diamond cubic silicon (Fd-3m), bismuth–gold defect pair (Bi_Si–Au_Si), charge -1, spin 1/2, about C1 symmetry, nucleus: Au with 3 Si at 2.35 to 2.38 Å and 1 Bi at 2.78 Å, part of the defect, 2.38 Å from the atom with the most spin by r²SCAN on HSE06 geometries → net spin on the atom (in its Voronoi cell) 0.171 electrons
ZB indium phosphide, antisite indium on the phosphorus sublattice, charge -1, spin 1/2, about Cs symmetry, nucleus: In with 4 P at 2.55 to 2.56 Å, 6.51 Å from the atom with the most spin, mean of 2 alike by DFT-HSE06 → net spin on the atom (in its Voronoi cell) 0.014 electrons, net s spin on the atom (in its PAW sphere) 0.003 electrons, net p spin on the atom (in its PAW sphere) 0.009 electrons, net d spin on the atom (in its PAW sphere) 0.004 electrons
alpha-quartz SiO2 (P3221), Ga on Si's site next to interstitial K, charge +1, spin 1/2, about C1 symmetry, nucleus: Si with 4 O at 1.59 to 1.69 Å, 1.69 Å from the atom with the most spin by PBEsol on HSE06 geometries (remark: HSE06, which gave the structure, may spread the hole too far) → net spin on the atom (in its Voronoi cell) -0.006 electrons
α-alumina, carbon–carbon defect pair (C_O–C_O), charge +1, spin 1/2, about C1 symmetry, nucleus: C with 1 C at 1.32 Å and 3 Al at 2.04 to 2.10 Å, part of the defect, 1.32 Å from the atom with the most spin by r²SCAN on HSE06 geometries → net spin on the atom (in its Voronoi cell) 0.277 electrons